{"formula": "baddeleyite-type HfO₂", "case": "carbon-for-oxygen substitution, charge +3, spin 1/2, on the O site with 3 Hf at a mean 2.08 Å, about C1 symmetry, nucleus: O with 1 C at 1.38 Å and 2 Hf at 2.20 Å, 1.38 Å from the atom with the most spin", "xc": "DD-PBE0 on HSE06 geometries", "¹⁷O isotropic hyperfine coupling constant [MHz]": -11.3, "uniaxial hyperfine constant b of the oxygen-17 nucleus (A∥ = a + 2b) [MHz]": -18.9, "oxygen-17 quadrupole coupling constant (QCC) [MHz]": -7.36, "Voronoi spin population of the atom [electrons]": 0.108}
{"formula": "alpha-quartz SiO₂", "sg": "P3₂21, trigonal", "case": "fluorine-arsenic pair (Fᵢ–As_Si), charge +1, spin 1/2, about C1 symmetry, nucleus: O with 2 Si at 1.60 to 1.62 Å, 4.06 Å from the atom with the most spin", "xc": "DD-PBE0 on HSE06 geometries", "¹⁷O isotropic hyperfine coupling constant [MHz]": -3.15, "uniaxial hyperfine constant b of the oxygen-17 nucleus (A∥ = a + 2b) [MHz]": -2.55, "oxygen-17 quadrupole coupling constant (QCC) [MHz]": -5.38, "Voronoi spin population of the atom [electrons]": 0.012}
{"formula": "α-Al₂O₃", "case": "hydrogen-vacancy pair (Hᵢ–v_Al), charge 0, spin 1, about C1 symmetry, nucleus: O with 3 Al at 1.87 to 1.96 Å, 2.98 Å from the atom with the most spin", "xc": "PBEsol on HSE06 geometries", "remark": "the ground state is unsure", "¹⁷O isotropic hyperfine coupling constant [MHz]": -11.7, "uniaxial hyperfine constant b of the oxygen-17 nucleus (A∥ = a + 2b) [MHz]": -41.7, "oxygen-17 quadrupole coupling constant (QCC) [MHz]": -8.09, "Voronoi spin population of the atom [electrons]": 0.554}